Computed values

Task: estimate the HSE06 result for Ag2HgSiOTe3 (Cm).
Answer: mean interatomic distance between tellurium and its 4 nearest neighbouring atoms 2.743 Å